Simulation summary

Task: estimate the MS2 result for LaYAuZn (space group F-43m).
Answer: cell volume per atom 24.4 Å³ per atom

Task: estimate the r²SCAN+SOC result for Ba3Y (space group Cmmm).
Answer: cell volume per atom 52.7 Å³ per atom